First-principles data

Task: estimate the ωB97M-V//ωB97X-D3(BJ) result for the pre-reactive complex of the abstraction SnCl4 + SiCl3 → SnCl3 + SiCl4 in the gas phase (spin-1/2 state) (remark: not checked against measurements).
Answer: H − H(separated reactants) at 298 K -10.5 kJ/mol

Q: What does r²SCAN-D4//ωB97X-D3(BJ) give for the exit-channel complex of the protolysis Si(NH2)3(OCH3)(g) + NH3(g) → Si(NH2)4(g) + CH3OH(g) (singlet state) (remark: not checked against measurements)?
A: The H − H(separated reactants) at 298 K is 19.0 kJ/mol.

Q: What does PW6B95-D3(BJ)//ωB97X-D3(BJ) give for the initial complex formed between RhH(CO)3 and PH3 in the gas phase before the oxidative-addition step that yields RhH2(PH2)(CO)3 (singlet state) (remark: not checked against measurements)?
A: The H − H(separated reactants) at 298 K is -63.5 kJ/mol.

Q: What does PBE0-D3(BJ)//ωB97X-D3(BJ) give for the reactant complex of the gas-phase reaction Mo(MeCp)(CO)(NO) + SiH3NHSiH3 → MoH(N(SiH3)2)(MeCp)(CO)(NO) (singlet; second reactant: a molecular model of an imide bridge; surface modeled: silicon nitride) (remark: not checked against measurements)?
A: The H − H(separated reactants) at 298 K is -168.5 kJ/mol.

Q: What does PW6B95-D3(BJ)//ωB97X-D3(BJ) give for the reactant-side complex (gas-phase protolysis, GeCl3OH + H2O → GeCl2(OH)2 + HCl) (singlet state) (remark: not checked against measurements)?
A: The H − H(separated reactants) at 298 K is -27.8 kJ/mol.

Task: estimate the PW6B95-D3(BJ)//ωB97X-D3(BJ) result for the product-side complex of the vapor-phase ligand exchange SnCl4 + Al(N(CH3)2)3 → Sn(N(CH3)2)Cl3 + Al(N(CH3)2)2Cl (singlet state) (remark: not checked against measurements).
Answer: H − H(separated reactants) at 298 K -195.4 kJ/mol

Q: What does r²SCAN-D4//ωB97X-D3(BJ) give for the complex of TiHF3 with GeH3F formed when TiF4 and GeH4 exchange ligands in the gas phase (singlet state) (remark: not checked against measurements)?
A: The H − H(separated reactants) at 298 K is 115.0 kJ/mol.

Q: What does ωB97M-V//ωB97X-D3(BJ) give for the pre-reactive complex for gas-phase ligand exchange between GaH(CH3)2 and BH3 to form GaH2(CH3) and BH2CH3 (singlet state) (remark: not checked against measurements)?
A: The H − H(separated reactants) at 298 K is -144.5 kJ/mol.